Calculated properties

Crystal; Symmetry; System; Method; Remark; Result
Ti2PtNiGe2; P-4m2; neutral antisite Ge on the Ni sublattice (GeNi), 24 atoms per supercell; optPBE-vdW; doubtful: the moment doesn't fit the electron count, so bands are partly filled on this k-mesh; "cell spin magnetic moment 1.888 μ_B; largest atomic spin magnetic moment 0.294 μ_B"
SrFe2PAs; I4mm; -; PBEsol+DMFT; -; "largest long-lived d-shell local moment in the paramagnetic state 0.277 μ_B; largest instantaneous d-shell moment m_inst 1.742 μ_B"